DFT results

compound	symmetry	functional	n(In 5s) per atom summed over filled states	occupied In 5s band centre relative to EF [eV]	n(In 5p) per atom summed over filled states	occupied In 5p band centre relative to EF [eV]
MgIn5	Cmmm	r²SCAN	1.3	-4.73	1.9	-3.52